{"compound": "(010) 180° DW in polar Pca21-phase Hf0.75Zr0.25O2", "system": "with the tetragonal pattern kept and the polar layers in register, cations ordered with one Zr in each 12-atom cell", "method": "r2SCAN", "remark": "not checked against measurements", "wall energy [mJ/m²]": 362.8, "barrier for the whole wall to move one step (with oxygen staying in its cation tetrahedron) [mJ/m²]": 68.3, "change in polarization across the wall (with oxygen staying in its cation tetrahedron) [μC/cm²]": 104.1}
{"compound": "monoclinic hafnium(IV) oxide", "space_group": "P2_1/c", "system": "iridium atom occupying a hafnium lattice site", "method": "r2SCAN", "remark": "this charge state isn't settled", "Bader charge of the Ir atom (defect charge +2) [e]": 2.27, "Bader charge of the Ir atom (defect charge +1) [e]": 2.01}
{"compound": "solid-phase Ho(C5H5)3", "system": "molecules joined by long bonds, space group P21/c, 8 formula units per primitive cell", "method": "r2SCAN-D4//rev-vdW-DF2", "remark": "the same calculation in rev-vdW-DF2 missed its lab check on differences between like compounds", "static sublimation energy (no vibrations) [kJ/mol]": 115.7, "sublimation enthalpy at 298 K (estimated as the static energy minus 2RT) [kJ/mol]": 110.8, "D4 dispersion part of the static sublimation energy [kJ/mol]": 64.7}
{"compound": "amorphous Al2O3 on amorphous InGaZn4O7", "system": "added N atom (bonded to 1 O at 1.50 Å, 2 Al at 1.88 to 1.94 Å and 1 Zn at 2.19 Å; 2.1 Å into the amorphous Al2O3 from the interface) at an O vacancy with 2 N in place of 2 O beside it (charge +2; 1.2 Å into the amorphous Al2O3 from the interface) in a stack", "method": "r2SCAN ΔSCF on HSE06 geometries", "remark": "atoms' shifts narrowly missed their lab check; one small model of the interface; includes a wider rearrangement of the stack", "core-level N 1s binding energy (from the valence band maximum of amorphous InGaZn4O7, calibrated to one measured line) [eV]": 396.89}
{"compound": "neutral Ag atom interacting with a neutral W atom in vacuum", "system": "lowest electronic state found, the interaction energy over the bare nuclei's repulsion", "method": "scalar-relativistic r2SCAN", "remark": "not checked against measurements; lacks spin-orbit coupling, which matters here", "screening function (1.1 Å apart)": 0.00342, "screening function (1.2 Å apart)": 0.00237, "screening function (1.3 Å apart)": 0.00165, "screening function (1.4 Å apart)": 0.00115, "screening function (1.5 Å apart)": 0.000786, "screening function (1.6 Å apart)": 0.000530}
{"compound": "α-quartz GeO2", "space_group": "P3121", "system": "interstitial H, charge 0, spin 1/2, about C1 symmetry, nucleus: O with 2 Ge at 1.74 to 1.82 Å, 1.82 Å from the atom with the most spin", "method": "HSE06", "remark": "this charge is never the stable one", "principal ¹⁷O hyperfine value (smallest in size) [MHz]": -46.6, "principal ¹⁷O hyperfine value (middle in size) [MHz]": -48.2, "principal ¹⁷O hyperfine value (largest in size) [MHz]": -133, "core-polarization part of the isotropic ¹⁷O hyperfine coupling [MHz]": 23.3}
{"compound": "alpha-quartz silicon(IV) oxide", "space_group": "P3_221", "system": "native silicon interstitial, charge +3, spin 1/2, about C1 symmetry, nucleus: O with 2 Si at 1.62 to 1.65 Å, 2.53 Å from the atom with the most spin", "method": "r2SCAN on HSE06 geometries", "remark": "this charge is never the stable one", "quadrupole coupling eQVzz/h of ¹⁷O [MHz]": -4.21, "net spin on the atom (in its Voronoi cell) [electrons]": 0.099}
{"compound": "fluorinated bixbyite In2O3(111), with 3.4 F per nm²", "system": "reaction In* + F* + Hhfac(g) → In(hfac)* + HF(g) at a top In atom (originally bonded to 3 O and 3 F), 1.78 nm² cell", "method": "r2SCAN+rVV10", "remark": "not checked against measurements; a state may be metastable", "reaction energy of the ligand's uptake [eV]": -0.03}
{"compound": "Al", "space_group": "Fm-3m", "system": "Ti on Al's site at the coherent twin boundary on (111)", "method": "r2SCAN (VASP)", "remark": "this method missed its lab check; the reference site may not be converged; no larger than its uncertainty", "change in the fault energy per 1% of sites (estimated for a dilute random solution) [mJ/m²]": 5.0}
{"compound": "4H-carborundum", "space_group": "P6_3mc", "system": "magnesium atom occupying a silicon lattice site neighboring the hydrogen interstitial, 4H polytype, charge +1, spin 1, on the quasi-cubic site of Si, about Cs symmetry, nucleus: Si with 4 C at 1.86 to 1.88 Å, 1.86 Å from the atom with the most spin, mean of 2 alike", "method": "HSE06", "remark": "the isotropic part lacks core polarization", "isotropic ²⁹Si hyperfine coupling a [MHz]": 12.3, "axial ²⁹Si hyperfine coupling b (A∥ = a + 2b) [MHz]": -0.57}
{"compound": "gas-phase dissociative electron attachment e⁻ + BH2Et → BH2⁻ + C2H5", "method": "ωB97M-V//ωB97X-D3(BJ)", "remark": "not checked against measurements; a ground state's spin is unsure", "thermochemical threshold energy at 0 K [eV]": 4.14}
{"compound": "H + SiH3Cl → HCl + SiH3 (abstraction, gas phase)", "method": "CCSD(T)//ωB97X-D3(BJ)", "remark": "the same calculation in ωB97M-V missed its lab check on activation energies; a lower saddle may exist", "activation enthalpy at 298 K (from separated reactants, doublet path) [kJ/mol]": 82.2}